gaseous TaF5(py), name: pentafluoro(pyridine)tantalum by PBE0-D3(BJ)//ωB97X-D3(BJ) (remark: not checked against measurements) => IE_v 10.69 eV, adiabatic IP 10.26 eV, EA_vert 0.89 eV, AEA 1.42 eV, first VDE of the corresponding monoanion 1.96 eV
OH-terminated amorphous HfO₂ (6.7 OH nm⁻²), reaction O-H* + HfCp(NMe2)3 → O-Hf(C5H5)(NMe2)2* + HNMe2 (HfCp(NMe2)3 = (cyclopentadienyl)tris(dimethylamido)hafnium) at a full inhibitor layer of bis(dimethylamino)dimethylsilane (bound by SiMe2(NMe2)2 + H* → SiC4H12N* + C2H7N; 1.7 per nm²), less one molecule per cell,, 1.19 nm² surface unit cell, gas-phase pressure of 10 Pa by transition-state theory on rev-vdW-DF2//r2SCAN+rVV10 (remark: not checked against measurements; from a constrained structure, not a true saddle; one patch of a glass that a learned potential made; with estimated vibrations) => log10(net TOF / s⁻¹) at 150 °C, without competing reactions 0.3, log10(net TOF / s⁻¹) at 250 °C, without competing reactions -1.1, log10(net TOF / s⁻¹) at 350 °C, without competing reactions -2.1
amorphous gallium zinc oxide with an atomic Ga:Zn ratio of 2:1, O atom (bonded to 3 Ga; 2.90 Å from the defect) at an O vacancy (charge 0; the missing O was bonded to 2 Ga and 2 Zn; nearest metals Ga at 1.4 Å, Ga at 1.6 Å, Zn at 2.1 Å, Zn at 2.6 Å and Ga at 3.4 Å) by LAK on r2SCAN geometries (remark: such values missed their lab check; a learned potential made the glass) => ¹⁷O quadrupolar coupling constant C_Q 5.10 MHz
single gas-phase pair of neutral K and I atoms, lowest state found, impact parameter b = 0, vs. Ecm by scalar-relativistic PBE0 (remark: not checked against measurements) => closest-approach distance at 1 eV 2.150 Å, closest-approach distance at 3 eV 2.045 Å, closest-approach distance at 10 eV 1.816 Å, closest-approach distance at 30 eV 1.510 Å, closest-approach distance at 100 eV 1.170 Å, closest-approach distance at 300 eV 0.869 Å
α-Al₂O₃, point defect P(Al), charge -1, spin 1/2, about C3 symmetry, nucleus: O with 4 Al at 1.87 to 1.98 Å, 2.9 Å from the atom with the most spin, mean of 3 alike by HSE06 hybrid DFT => smallest-magnitude principal value of the ¹⁷O hyperfine tensor -11.4 MHz, ¹⁷O principal hyperfine coupling constant (middle by magnitude) -11.4 MHz, largest-magnitude principal value of the ¹⁷O hyperfine tensor -20.7 MHz, core spin-polarisation contribution to A_iso(¹⁷O) 2.07 MHz
bare Ge(100), with buckled dimers (p(2×2)), Cl atom (bonded to Ge of the surface) of reacted SiH2Cl2 (split into ClH2Si (on Ge) and Cl (on Ge)), coverage 0.78 per nm² by PBEsol ΔSCF on r2SCAN+rVV10 geometries (remark: not checked against measurements; other products may be lower) => Cl 2p3/2 XPS chemical shift referenced to the Cl atom bonded to Si in the free SiH₂Cl₂ molecule -3.35 eV
a shorted capacitor of polar (Pca21) Hf0.5Zr0.5O2 (111) between Ir(111) electrodes, 6 cation planes thick, ordered alloy, fcc Ir strained to fit the film, abrupt single-domain model, polarization counted from cubic fluorite by PBEsol with a finer k-mesh on r2SCAN+rVV10 geometries (remark: the same calculation in r2SCAN+rVV10 missed its lab check; includes any change in the interface's bonding) => electron barrier with polarization pointing away from the electrode minus that with it pointing toward the electrode -0.13 eV
gas-phase addition of HCHO to MoO₂F₂ to form Mo(HCOO)(OH)F₂ by CCSD(T)//ωB97X-D3(BJ) (remark: not checked against measurements; its basis overbinds saddles with such heavy atoms, so the barrier is probably too low) => H(TS) − ΣH(isolated starting reactants) at 298 K for step 2 of 2 on the singlet path 179.3 kJ mol⁻¹
β-ZrF4(100), ligand transfer F* + AlCl3 → Cl* + AlFCl2, which hands Cl to a top Zr atom (originally bonded to 6 F), 1.54 nm² cell by ωB97M-V//r2SCAN+rVV10 (remark: r2SCAN+rVV10 missed its lab check on barriers; a higher saddle may lie on the way; a lower path may exist) => activation energy from the adsorbed state 0.05 eV, TS energy relative to separated reactants -1.70 eV, reverse activation energy from the adsorbed products 0.14 eV, overall barrier height with desorption, max(Ej − Ei) for state j after state i 1.89 eV
elementary step Si₂H₆_ad → 2 SiH₃_ad on Mo(110) with a F precoverage of 7.1 × 10¹⁴ atoms/cm², surface cell area 1.12 nm² by harmonic transition-state theory on RPBE//rev-vdW-DF2 (remark: the layer rearranges into a higher form than its reference, and a lower one may exist; further bonds break past the saddle) => log10 of the probability of reaction per impinging gas molecule at 300 °C, provided the layer does not block it 0.0
(2×2)-O/Ru(0001) (0.25 ML, hcp hollow), Cl atom (bonded to Hf, and to Ru of the surface; one of 2 alike) of intact adsorbed HfCp2Cl2, at a coverage of 0.99/nm² by r2SCAN ΔSCF on r2SCAN+rVV10 geometries (remark: not checked against measurements) => core-level Cl 2p3/2 binding-energy shift (relative to Cl bonded to Hf in gaseous HfCp2Cl2, after adding the adsorbate-free surface's work function) -0.61 eV, initial-state part of the Cl 2p3/2 shift (relative to Cl bonded to Hf in gaseous HfCp2Cl2, after adding the adsorbate-free surface's work function) 1.72 eV, final-state (screening) part of the Cl 2p3/2 shift (relative to Cl bonded to Hf in gaseous HfCp2Cl2, after adding the adsorbate-free surface's work function) -2.33 eV
one Br atom on freestanding O-doped porous graphene (one C₆ ring removed, O substituting for the 6 rim atoms) by r2SCAN+rVV10 (remark: not checked against measurements; roughly relaxed, and needn't be a minimum or a saddle) => energy relative to the free atom (held at the neck of the widest channel) 0.37 eV
α-quartz SiO₂(0001) surface with a geminal silanol density of 9.7 nm⁻², ordered monolayer of the silanetriol C4H12O3Si (O-H* + R-Si(OH)3 → O-Si(OH)2R* + H2O, R = butyl) by rev-vdW-DF2 (remark: this kind of calculation missed its lab check; the silanes aren't cross-linked; at one density or more, includes a rearrangement of the surface) => most favorable packing density by energy per molecule (3.25 or 4.87) 4.87 molecules/nm²
Ta₂O₅ with an amorphous structure, one H2 molecule, at the migration bottleneck of one glass model, inside a ring with 5 Ta and 5 O members, centred 1.83 Å from the nearest atom before gas insertion, tightest contact 2.14 Å from guest H to host O by r2SCAN+rVV10 (remark: not checked against measurements; a learned potential made the glass) => gas permeation barrier, taken as the maximum insertion energy along the easiest path through the glass with respect to the free gas 0.28 eV, diffusion activation energy ED (maximum along the most favourable pathway through the glass, measured from the most stable site) 0.42 eV, ΔZPE (permeation barrier) 0.14 eV
ZrN in Fm-3m, no. 225, migration of the F interstitial by r2SCAN + harmonic transition-state theory (remark: not checked against measurements) => log10 of the diffusion coefficient in m²/s at 100 °C -30.3, log10 of the diffusion coefficient in m²/s at 400 °C -19.5, log10 of the diffusion coefficient in m²/s at 800 °C -14.5, Arrhenius activation energy Ea of diffusion at 400 °C 1.78 eV, log₁₀[D₀/(m² s⁻¹)] at 400 °C -6.2
HfF4(100), reaction Hf(THF)* + 4 F* → Hf vacancy + HfF4(THF)(g) at a top Hf atom (originally bonded to 6 F), 1.52 nm² cell by rev-vdW-DF2//r2SCAN+rVV10 (remark: not checked against measurements) => desorption energy of the volatile etch product 3.24 eV
polar orthorhombic (Pca21) Hf₀.₅Zr₀.₅O₂ with Be on 3.12% of the cation sites and compensating vacancies on 1.56% of the O sites, zero external stress, one Zr₁₆Hf₁₅BeO₆₃ SQS supercell, one domain, index 1 for the long axis and 3 for the polar axis, pointing along P relative to fluorite by DFT (PBEsol) (remark: not checked against measurements) => stiffness coefficient C44 80 GPa, stiffness coefficient C55 76 GPa, stiffness coefficient C66 111 GPa
amorphous 2:2:1 indium-gallium-zinc oxide, O atom (bonded to 2 In and 1 Ga at 1.85 to 2.16 Å), no defects, quench #2 by LAK on r2SCAN geometries (remark: such values missed their lab check; a learned potential made the glass) => ¹⁷O quadrupolar coupling constant C_Q 4.07 MHz
sublimation 1/2 Cu2(C12H30N5Si2)2(s) → CuC12H30N5Si2(g) (C12H30N5Si2 has SMILES CN(C)C(=N[Si](C)(C)C)N=C([N-][Si](C)(C)C)N(C)C), C2/c molecular crystal with 2 formula units in the primitive unit cell by rev-vdW-DF2 (remark: this method missed its lab check on differences between like compounds; this functional's sublimation energies depend on the pseudopotentials) => electronic energy change on sublimation (no vibrational terms) 222.9 kJ mol⁻¹, sublimation enthalpy at 298 K, estimated as the static lattice energy magnitude minus 2RT 218.0 kJ mol⁻¹
cristobalite-like GeSe₂ in I-42d, no. 122, point defect Cᵢ, each chemical potential set to the energy per atom of the pure element by HSE06 hybrid DFT (remark: a lower state may be missing; not checked against measurements) => midgap formation energy 3.18 eV, lowest-formation-energy charge state at midgap 0.00 e, E_f(q = +2, EF = E_VBM) 2.25 eV, E_f(q = 0, EF = E_VBM) 3.18 eV, E_f(q = -1, EF = E_VBM) 5.16 eV, E_f(q = -2, EF = E_VBM) 7.37 eV
hydroxylated monoclinic ZrO2(-111), with 4.5 bridging OH per nm², reaction O-H* + Hf(OtBu)4 → O-Hf(OtBu)3* + tBuOH (Hf(OtBu)4 = tetrakis(tert-butoxo)hafnium), 1.33 nm² cell, gas at 10 Pa by transition-state theory on r2SCAN+rVV10 (remark: this method missed its lab check on sticking probabilities; includes a rearrangement of the surface) => log10(net TOF / s⁻¹) at 150 °C, without competing reactions 4.1, log10(net TOF / s⁻¹) at 250 °C, without competing reactions 4.0, log10(net TOF / s⁻¹) at 350 °C, without competing reactions 4.0, log10(net TOF / s⁻¹) at 450 °C, without competing reactions 4.0
CH₃C(CH₃)CH₃* → CH₃C(CH₂)CH₃* + H* on N/Ti-terminated TiN(100) by harmonic transition-state theory on rev-vdW-DF2 (remark: this method missed its lab check on barriers; a much lower path may exist) => 200 °C forward rate constant, log10(k/s⁻¹) 1.2, 300 °C forward rate constant, log10(k/s⁻¹) 3.5, 400 °C forward rate constant, log10(k/s⁻¹) 5.1, common logarithm of the rate constant of the back reaction in s⁻¹ per site, at 300 °C and unit coverages 6.7
CH₃CH₂CH₂* on NiSi(010) (Ni/Si termination, cell with b < a < c) by r2SCAN+rVV10//rev-vdW-DF2 (remark: the same calculation in rev-vdW-DF2 missed its lab check) => formation energy with CH₄(g) and H₂(g) as reference states 0.92 eV
zinc-blende InAs in F-43m by PBEsol (partly with r2SCAN force constants) (remark: the host's gap nearly or wholly closes in this functional) => maximum phonon frequency 7.01 THz, slow S-wave velocity VS2 averaged over propagation directions 2.04 km/s, orientation-averaged fast shear wave velocity 2.38 km/s, compressional wave speed averaged over propagation directions 4.09 km/s
gaseous Ge(O)Me, name: methyloxogermanium by ωB97M-V//ωB97X-D3(BJ) => O(2p) character of the attached electron's orbital at the anion's equilibrium geometry 43 %, Ge(4p) character of the attached electron's orbital at the anion's equilibrium geometry 16 %, C(2p) character of the attached electron's orbital at the anion's equilibrium geometry 15 %, Ge(4s) character of the attached electron's orbital at the anion's equilibrium geometry 14 %, contribution from outside the free atoms' occupied shells to the extra electron's orbital in the optimised anion 6 %, r_rms of the extra electron's orbital in the relaxed anion 2.0 Å
Cl→Ni substitution (Cl in place of Ni) at the Σ3 (111)[1-10] symmetric tilt GB in CsCl-structure NiAl, 1 solute atom per 0.57 nm² by r2SCAN meta-GGA (remark: not checked against measurements) => solute-induced change in the work of separation per solute atom in the Rice-Wang model, lowest-energy site on either fracture surface (negative = embrittling) -4.63 eV, work of separation with solute minus that without, per area (solute at the most stable site of either fracture surface) -1.31 J/m2, FS segregation energy of the solute from a substitutional site in bulk NiAl, minimum-energy site on either fracture surface (negative = bound) -6.33 eV
Ni2NbAl in Fm-3m by r2SCAN meta-GGA (remark: not checked against measurements; the lattice has imaginary phonons at 295 K in one or more functionals) => relative Fermi surface area of closed electron-like pockets 41 %, closed hole pocket share of the Fermi surface area 59 %
amorphous 5:1:3 indium-gallium-zinc oxide, 11 non-hydroxyl O atoms (those within 4 Å of the defect) at interstitial H (charge +1; as a hydroxyl; nearest metals In at 2.3 Å, In at 2.5 Å, In at 2.6 Å, Ga at 2.6 Å and In at 3.2 Å) by r2SCAN meta-GGA (remark: not checked against measurements; a learned potential made the glass; without the cell's charged background, about 0.2 eV higher per unit of positive charge) => site-averaged initial-state O 1s CLBE shift relative to the same sites without the defect 0.15 eV
bare W(110), reaction MoO2Cl2 → MoO2Cl* + Cl* at a full inhibitor layer of 3-hexyne (bound by hexyne → C6H9* + ½ H2; 3.4 per nm²), 1.48 nm² cell, gas at 10 Pa by transition-state theory on optB88-vdW//r2SCAN+rVV10 (remark: not checked against measurements; from a constrained structure, not a true saddle; the top may be a constrained point on the way into the layer; with estimated vibrations) => log10 k_fwd (k_fwd in s⁻¹, adsorbed reactant) at 400 °C 7.2
(11-20)-plane 180° domain wall of wz-AlP, armchair boundary between domains of opposite polarity by r2SCAN meta-GGA (remark: not checked against measurements) => domain wall formation energy (DWE) 237.2 mJ/m², energy barrier for domain-wall motion by one step, per unit area 251.9 mJ/m², change in polarization across the domain wall 183.9 μC/cm2
aqueous conversion of [RuF(OH)5]²⁻ (octahedral, triplet) to [RuF(OH)5]²⁻ (octahedral, singlet) by ωB97M-V/SMD//B3LYP-D4 with no outer waters (remark: not checked against measurements; a species may have a lower form) => standard-state Gibbs free energy change (25 °C) 65.1 kJ mol⁻¹
Al in Fm-3m, no. 225, (110)[1-10] shear loading, all other σij = 0 by r2SCAN meta-GGA (remark: not checked against measurements; in r2SCAN an instability sets in before the peak) => engineering shear strain γm corresponding to the stress maximum 20 %